When the reaction HI* → H* + I* on Mo(111) is calculated with rev-vdW-DF2 (remark: not checked against measurements), the reaction energy (each species adsorbed separately) is -2.42 eV.

When an O atom (bonded to 3 In; 3.07 Å from the defect) at an O vacancy (charge +2; the missing O was bonded to 1 In, 1 Ga and 2 Zn; nearest metals In at 2.2 Å, Ga at 2.4 Å, Zn at 2.4 Å, Zn at 2.5 Å and In at 3.6 Å) in amorphous InGaZnO4 (cooled at 270 K/ps) is calculated with DFT-r2SCAN (remark: such values missed their lab check; a learned potential made the glass), the quadrupole coupling C_Q of ¹⁷O is 4.74 MHz and the field-gradient asymmetry η is 0.38.